Simulation summary

With r²SCAN on HSE06 geometries, we obtain for a Ca-on-Hf substitution paired with a vacant O site in monoclinic hafnium dioxide (charge -1, spin 1/2, on the O site with 3 Hf at a mean 2.08 Å, about C1 symmetry, nucleus: O with 3 Hf at 2.06 to 2.11 Å, 2.11 Å from the atom with the most spin) (remark: in a test radical the isotropic part was over 25% off the all-electron value) a ¹⁷O Fermi contact term of -9.66 MHz and an anisotropic ¹⁷O hyperfine coupling constant b (A∥ = a + 2b) of -3.65 MHz. With HSE06, we obtain for an Au-on-Ga substitution in β-gallia (charge -1, spin 1/2, on the Ga site with 6 O at a mean 2.00 Å, about C1 symmetry, nucleus: O with 2 Ga at 1.80 Å and 1 Au at 2.09 Å, 2.09 Å from the atom with the most spin) a ¹⁷O Fermi contact term of -84.0 MHz, an anisotropic ¹⁷O hyperfine coupling constant b (A∥ = a + 2b) of -13.0 MHz, an oxygen-17 quadrupole coupling constant (QCC) of 7.48 MHz, a η of 0.10, a site spin magnetisation (Voronoi-cell integration) of 0.081 electrons and a spin-up minus spin-down s occupation in the atom's PAW sphere of 0.010 electrons.